Calculated properties

Calculations on rhombohedral LaPt$_{2}$Sn (space group R$\bar{3}$m, no. 166) (on the lattice of LaPt2Ga) with DFT-r2SCAN yield an average nearest-neighbor distance ⟨d$_{NN}$⟩ of 2.742 Å and a mean Sn-site bond distance (CN = 6) of 2.630 Å.

With DFT-HSE06, we obtain for cubic BaCaCdZn (space group F$\bar{4}$3m, no. 216) (on the lattice of BaCaZnIn) a density of states N(E) averaged over approximately E$_{F}$ ± 0.2 eV of 0.650 states/eV per atom and an average Fermi velocity of 5.151 10⁵ m/s.

Calculations on rhombohedral Al$_{5}$AsPSb$_{3}$ (space group R3m, no. 160) with SevenNet-0 (machine-learned potential) (remark: without LO-TO splitting) yield a highest-frequency Γ mode without LO–TO splitting of 407 cm⁻¹.

With TM, we obtain for orthorhombic IrRu$_{7}$ (space group Cmm2, no. 35) a density of states N(E) averaged over approximately E$_{F}$ ± 0.2 eV of 0.784 states/eV per atom.

Calculations on tetragonal ordered Cs$_{1.5}$K$_{0.5}$Se (space group P$\bar{4}$m2, no. 115) with PET-OMAD-S (machine-learned potential) yield a lowest ω$_{opt}$(Γ) (< 0 if imaginary) of 42.92 cm⁻¹.

Calculations on trigonal Al$_{2}$BGa$_{3}$P$_{6}$ (space group P3m1, no. 156) with DFT-HSE06 yield a density of 3.351 g/cm^3, an average nearest-neighbor distance ⟨d$_{NN}$⟩ of 2.262 Å, an a of 3.766 Å, a lattice constant c of 18.55 Å and an average distance from the P site to its first coordination shell of 2.309 Å.

Calculations on Ni3Sn (space group P63/mmc) (-1.2% uniaxial strain along [1-100]) with DFT-r2SCAN yield a lattice constant c of 4.220 Å, a density of 9.814 g/cm^3, an average nearest-neighbor distance ⟨d$_{NN}$⟩ of 2.522 Å, a shortest Sn–neighbor distance in the first coordination shell of 2.601 Å, a maximum first-shell Sn–neighbour separation r$_{max}$ of 2.635 Å and an average transverse strain of 0.358 %. In the lab, unstrained Ni3Sn (D0_19, P63/mmc) shows a = 5.305, c = 4.254 Å (phase stable below 900 C).

Calculations on hexagonal CdOSeSr (space group P6$_{3}$mc, no. 186) with DFT-HSE06 (remark: doubtful: it includes the strain energy of another functional's geometry) yield a ΔH$_{f}$ of -1.76 eV per atom.

Calculations on Ag4In (space group C2/m) with DFT-PBEsol yield a compression modulus of 108 GPa.

Calculations on monoclinic Ag$_{5}$In (space group C2/m, no. 12) with DFT-HSE06 yield a ΔH$_{f}$ of -0.06 eV per atom.

With DFT-PBEsol, we obtain for cubic Cd$_{5}$Y (space group F$\bar{4}$3m, no. 216) a lowest ω$_{opt}$(Γ) (< 0 if imaginary) of 27.38 cm⁻¹.

With DFT-r2SCAN, we obtain for orthorhombic Cu$_{2}$RuW (space group Amm2, no. 38) a density of 12.99 g/cm^3, an average nearest-neighbor distance ⟨d$_{NN}$⟩ of 2.541 Å, an a of 4.284 Å, a b lattice parameter of 5.444 Å, a lattice constant c of 9.034 Å and a mean Cu-site bond distance (CN = 12) of 2.651 Å.